When Ru2CoAl3 (space group P-3m1) is calculated with DFT-PBEsol, the enthalpy of formation is -0.63 eV/atom.

When the (11-20) face of AuCuGa2O4 (space group P-6m2) (7.5 Å slab) is calculated with DFT-r2SCAN, the surface energy γ is 1.17 J m-2.

When the (100) face of Mg2HgZn2Te5 (space group Imm2) (4.4 Å slab) is calculated with SOGGA, the valence band maximum below the vacuum level is 5.46 eV.

When Br on the Se site (Br_Se) (site 2 of 6) in HfZr3Se6Te2 (space group P3m1) (1-in-18 replacement) is calculated with r²SCAN+D3(BJ), the lattice parameter along the a axis is 3.821 Å, the unit-cell parameter c is 25.44 Å, the mean dopant–neighbour distance over the 3 closest atoms is 2.825 Å and the relative change in mean atomic volume is 0.094 %.

We ran r²SCAN+rVV10 on Zn on the Fe site (Zn_Fe) in L21 FeCo2Ge (1-in-8 replacement) (remark: doubtful: it includes the strain energy of another functional's geometry) and found that its ΔE_sub is 0.42 eV.

We ran MVS on a sheet of GeSe (space group R-3m) (1 layer) and found that its electron effective mass m* is 0.34 m_e.

When PtSn4 (space group Ccce) is calculated with BLYP (remark: doubtful), the mean density of states in a window of roughly ±0.4 eV centred on E_F is 0.407 states/eV per atom.

We ran PBEsol+D3(BJ) on P on the Te site (P_Te) (next to 1 Bi and 5 Sb) in a sheet of BiSb3Se4Te2 (1-in-4 replacement) (remark: doubtful) and found that its total magnetic moment per cell is 0.320 μ_B and its highest spin magnetic moment among all atomic sites is 0.034 μ_B.

We ran SCAN+rVV10 on K3Nb2BiO9 (space group P-3m1) and found that its computed largest gap near E_F is 1.524 eV and its computed HOMO-LUMO energy gap ΔE_HL is 1.524 eV.

When S on the N site (S_N) (next to 3 Nb and 3 Ti) in ZrTiNb2N4 (space group P3m1) (1-in-16 replacement) is calculated with DFT-r2SCAN, the lattice parameter along the a axis is 3.039 Å, the unit-cell parameter c is 11.04 Å, the mean dopant–neighbour distance over the 6 closest atoms is 2.358 Å and the relative change in mean atomic volume is 3.146 %.

Experimentally, undoped As2O3 (monoclinic, P21/c) has a band gap of 4.0 eV. We ran HSE06+D3(BJ) on Ge on the As site (Ge_As) in As2O3 (space group C2) (1-in-12 replacement) and found that its computed largest gap near E_F is 2.311 eV, its computed HOMO-LUMO energy gap ΔE_HL is 1.921 eV, its total magnetic moment per cell is 1 μ_B and its highest spin magnetic moment among all atomic sites is 0.145 μ_B.

We ran DFT-HSE06 on the (010) face of Au6Ag2In (space group C2/m) (8.3 Å slab) and found that its E_vac − E_F is 4.67 eV.

When Zr on the La site (Zr_La) in LaIrAl6 (space group P4/mmm) (1-in-4 replacement) is calculated with DFT-HSE06, the mean density of states in a window of roughly ±0.4 eV centred on E_F is 0.265 states/eV per atom.

We ran DFT-r2SCAN on Zr on the Y site (Zr_Y) in YCu3Al2 (space group Cmcm) (1-in-4 replacement) and found that its mean density of states in a window of roughly ±0.4 eV centred on E_F is 0.411 states/eV per atom.

We ran PBEsol+DMFT on a neutral Al vacancy defect (Vac_Al) (site 4 of 5) in MoRuCoAl9 (space group P1) (simulation box of 36 atoms) and found that its largest persistent d-electron local moment in the paramagnet is 0.716 μ_B and its largest instantaneous d-shell magnetic moment is 1.736 μ_B.

We ran EAM (force field) on the (110) face of WPt4 (space group I4/m) (13.2 Å slab) and found that its surface energy γ is 2.25 J m-2.